First-principles data

compound	symmetry	system	method	remark	result
NbMo2SSe5	-	2D form	rev-vdW-DF2	-	N(E) within ~0.4 eV of E_F 0.388 states/eV per atom
Ca4RhPd3	P4/mmm	-	hybrid DFT (HSE06)	-	N(E) within ~0.4 eV of E_F 0.313 states/eV per atom
Y7TaIr6Au2	I4mm	close pair	MS-PBEl	-	N(E) within ~0.4 eV of E_F 0.559 states/eV per atom
Sn3CuO4	-	F at the O position (FO) (next to 4 Sn) in a sheet, 1/16 substitution	DFT (r2SCAN)	-	N(E) within ~0.4 eV of E_F 0.145 states/eV per atom
NaCl-type HgTe	-	-	HISS	-	N(E) within ~0.4 eV of E_F 0.389 states/eV per atom
ZnPbTi4N2	P-6m2	neutral N vacancy, 32-atom cell	r2SCAN+rVV10	-	N(E) within ~0.4 eV of E_F 0.604 states/eV per atom
NbWS3Se	P3m1	-	DFT (r2SCAN)	-	N(E) within ~0.4 eV of E_F 0.369 states/eV per atom
trigonal Sr6RhGa2	P31m	neutral Sr vacancy (VSr) (12-fold site), 27-atom host supercell	BEEF-vdW	-	N(E) within ~0.4 eV of E_F 0.732 states/eV per atom
tetragonal NiCo2Se4	I41/amd	-	r2SCAN+rVV10+SOC	-	N(E) within ~0.4 eV of E_F 0.526 states/eV per atom
Sc4AgZn2In	R-3m	-	DFT (LDA)	-	N(E) within ~0.4 eV of E_F 0.915 states/eV per atom
tetragonal TiRh2Ni	P4/mmm	Al at the Ni position (AlNi), 1/8 substitution	DFT (r2SCAN)	-	N(E) within ~0.4 eV of E_F 0.796 states/eV per atom
trigonal Ba2Ag	P31m	neutral Ba vacancy (VBa) (4-fold site), 27-atom host supercell	DFT (r2SCAN)	-	N(E) within ~0.4 eV of E_F 1.054 states/eV per atom
tetragonal Zr2FePt9	P4/mmm	W at the Zr position (WZr), 1/4 substitution	DFT (PBEsol)	not the ground state	N(E) within ~0.4 eV of E_F 0.693 states/eV per atom; DOS spin polarization near E_F -44.47 %; net spin magnetic moment per cell 9.155 Bohr magnetons; maximum local spin moment 3.422 Bohr magnetons
ScHfZr2	Pnma	-	HISS	-	N(E) within ~0.4 eV of E_F 0.586 states/eV per atom
Ni3Sn	P63/mmc	-	r2SCAN+rVV10	-	N(E) within ~0.4 eV of E_F 0.790 states/eV per atom
tetragonal Hf5Te4	I4/m	Mo at the Hf position (MoHf) (12-fold site), 10% Mo doping	DFT (PBEsol)	-	N(E) within ~0.4 eV of E_F 0.478 states/eV per atom